Simulation summary

crystal & space group & system & theory & remark & result \\
\hline
AgMoPO₄F₂ & Cmcm, #63 & - & r²SCAN+rVV10 & - & computed Eg 0.79 eV \\
SnSc₂Se₅ & P6̄m2, #187 & - & r²SCAN+rVV10 & - & formation energy per atom -1.24 eV per atom \\
hexagonal cuprous phosphide & - & (112̄1) face, differently terminated & r²SCAN+rVV10 & - & E_surf 1.14 J/m^2 \\
GaSnNO4 & Pmn21 & - & r²SCAN+rVV10 & - & formation energy per atom -1.60 eV per atom \\
(NO2)2Zr4(NO3)(PO4)2(OH)F10 & P1 & - & r2SCAN meta-GGA & - & compression modulus 21 GPa \\
V₂RuTi₃NaO₁₄ & Cm, #8 & - & r²SCAN+U & the magnetic order is undecided & net spin moment 0.00 μB per atom \\
YGa2 & P6/mmm & - & r2SCAN meta-GGA & - & modulus of rigidity 63 GPa; Young's modulus of elasticity 151 GPa \\
Be₂La₂GeSi & P6₃mc, #186 & - & DFT (PBEsol) & - & net spin moment 0.00 μB per atom \\
MnTaSi₂ & Pbam, #55 & - & r2SCAN meta-GGA & - & volumetric mass density 9.09 g/cm3; energy relative to competing phases 16 meV atom⁻¹; crystal binding energy relative to isolated atoms 5.59 eV per atom; density of states at the Fermi level 0.39 per eV per atom \\
Tl₂RaGePo₄ & P4̄2₁c, #114 & - & r2SCAN meta-GGA & - & computed Eg 0.29 eV \\
BiNb2O7 & P2 & - & r²SCAN+rVV10 & - & computed min. direct gap 0.17 eV \\
Ba2InNbO6 & Fm-3m & - & r2SCAN meta-GGA & - & volumetric mass density 6.70 g/cm3; energy relative to competing phases -61 meV atom⁻¹; crystal binding energy relative to isolated atoms 5.90 eV per atom \\
Mn₂CoO₅ & P1̄, #2 & - & r²SCAN+U & - & formation energy per atom -1.72 eV per atom \\
Ru₅Mg & Pbcm, #57 & - & r2SCAN meta-GGA & - & volumetric mass density 10.18 g/cm3; energy relative to competing phases 77 meV atom⁻¹; crystal binding energy relative to isolated atoms 5.49 eV per atom; density of states at the Fermi level 0.77 per eV per atom \\
Ni₂AgN₄F₅ & I4/mmm, #139 & - & r²SCAN+rVV10 & - & energy of exfoliation 6.7 meV/Å² \\
FePTe & P21/c & - & r2SCAN meta-GGA & - & compression modulus 130 GPa \\
YAlB2O6 & C2/c & - & r2SCAN meta-GGA & - & V/N 8.6 Å³ per atom \\
ScAg₂SbO₅ & C2, #5 & - & r²SCAN+rVV10 & - & computed min. direct gap 1.06 eV \\
(NH4)4P4O12 & Cmce & - & diffusion Monte Carlo on cohesion (with LDA's fixed nodes, against r²SCAN+rVV10) & - & ΔE_coh (DMC − DFT) 0.00 eV per atom \\
Re₃Ba₅O₁₁ & Immm, #71 & - & HSE06 hybrid DFT & - & maximum local magnetic moment 1.33 μ_B; saturation magnetic polarisation Js 0.00 T \\
IrBaO₄ & P1, #1 & - & r2SCAN meta-GGA & - & V/N 14.5 Å³ per atom \\
YCrRu & Imma & (011) surface & r2SCAN meta-GGA & - & E_surf 1.53 J/m^2 \\
Ta₃AlN₆ & R3̄, #148 & - & r2SCAN meta-GGA & - & formation energy per atom -1.29 eV per atom \\
Mn₂CsSbBr₂ & P4̄2m, #111 & - & r2SCAN meta-GGA & the magnetic order is undecided & maximum local magnetic moment 4.34 μ_B; saturation magnetic polarisation Js 0.00 T; magnetic energy difference ΔE = E_other − EFM (lowest-energy other order) -217 meV per magnetic atom \\